Computed values

Formula & Symmetry & Case & Theory & Remark & Result \\
\hline
CdMgSSe & P3m1 & - & LDA & - & directionally averaged hole effective mass (harmonic mean) 0.360 m₀ \\
CuCo$_4$AlSe$_8$ & F$\bar{4}$3m & uniaxial strain ε = -1% along [111] & PBE & doubtful: the gap is so narrow that the bands may be inverted & directionally averaged hole effective mass (harmonic mean) 0.718 m₀ \\
Ga$_2$AlN$_3$ & P3m1 & - & GLLB-SC & - & directionally averaged hole effective mass (harmonic mean) 0.651 m₀ \\
HfZrGeSiO$_8$ & I$\bar{4}$ & (001) in-plane biaxial strain of +1.6%, no out-of-plane cell relaxation & PBE & doubtful & directionally averaged hole effective mass (harmonic mean) 1.593 m₀ \\
NaFeHf$_2$O$_6$ & Amm2 & - & LAK & not the ground state & directionally averaged hole effective mass (harmonic mean) 1.833 m₀; maximum site-projected spin moment 4.065 Bohr magnetons \\
CsCdBr3 & P63/mmc & -0.5% uniaxial strain along [0001] & PBEsol & doubtful & directionally averaged hole effective mass (harmonic mean) 0.927 m₀ \\
LiLu4AlSe8 & F-43m & +1.2% biaxial strain in the (110) plane & PBE & - & directionally averaged hole effective mass (harmonic mean) 0.381 m₀ \\
CuGaW$_2$O$_8$ & P2 & -4.5% isotropic strain within the (001) plane & PBE & doubtful & directionally averaged hole effective mass (harmonic mean) 2.169 m₀ \\
Li$_2$Co$_3$TaO$_8$ & R$\bar{3}$m & uniaxial strain ε = -1% along [0001] & PBEsol & - & directionally averaged hole effective mass (harmonic mean) 2.807 m₀; strain energy per atom 0.691 meV/atom; tension-positive uniaxial stress -2.035 GPa \\
PbSnF$_2$I$_2$ & P4mm & - & LDA & - & directionally averaged hole effective mass (harmonic mean) 0.718 m₀ \\
ScAl$_2$InO$_6$ & R3 & - & r2SCAN & doubtful & directionally averaged hole effective mass (harmonic mean) 4.091 m₀ \\
GeSn$_2$S$_3$Se$_3$ & Cm & - & r2SCAN+rVV10 & doubtful & directionally averaged hole effective mass (harmonic mean) 0.873 m₀ \\
GaAlN$_2$ & P3m1 & - & GLLB-SC & - & directionally averaged hole effective mass (harmonic mean) 0.915 m₀ \\
γ-P3N5 & Imm2 & +2.4% biaxial strain in the (001) plane & revTPSS & - & directionally averaged hole effective mass (harmonic mean) 0.948 m₀ \\
Bi3AsO7 & P-1 & +1% biaxial strain in the (001) plane, other dimensions held & LDA & - & directionally averaged hole effective mass (harmonic mean) 1.954 m₀ \\
LuSi$_2$NbO$_8$ & I$\bar{4}$m2 & - & PBEsol & - & directionally averaged hole effective mass (harmonic mean) 2.332 m₀; G$_{VRH}$ 103.1 GPa; E$_{VRH}$ 267.4 GPa; second-order elastic constant C$_{11}$ 410.1 GPa; second-order elastic constant C$_{12}$ 67.10 GPa \\